{"formula": "hydroxylated m-HfO2(-111) slab carrying 2.3 terminal OH and 2.3 bridging OH groups per square nanometre", "case": "reaction O-H* + SnBr4 → O-SnBr3* + HBr (first ligand exchange), in-plane supercell area of 1.31 nm²", "xc": "r2SCAN+rVV10", "final-state Sn–O bond length (new bond) [Å]": 2.08}